r2SCAN+rVV10 predicts that one NH3 molecule in vitreous As₂Se₃ (single-cell bottleneck, center-to-nearest-atom distance 1.48 Å in the pristine glass, closest approach 2.31 Å between H and Se, evaluated at the transition state) (remark: a learned potential made the glass; one of the path's saddles is unconfirmed, so the barrier may be too low; a lower path may be missing) has a harmonic wavenumber of the guest with the glass held still (highest mode) of 3550 cm-1, a harmonic wavenumber of the guest with the glass held still (2nd highest mode) of 3490 cm-1, a harmonic wavenumber of the guest with the glass held still (3rd highest mode) of 3370 cm-1, a harmonic wavenumber of the guest with the glass held still (4th highest mode) of 1620 cm-1, a harmonic wavenumber of the guest with the glass held still (5th highest mode) of 1590 cm-1 and a harmonic wavenumber of the guest with the glass held still (6th highest mode) of 1030 cm-1.